## Co on Zr's site in free-standing monolayer 1T-ZrS2
dielectric-dependent range-separated hybrid r2SCAN results
remark: such values missed their lab check
transition level above valence band (-1/-2): 1.67 eV
transition level below conduction band (-1/-2): 1.18 eV
transition level relative to the vacuum level (-1/-2): -5.83 eV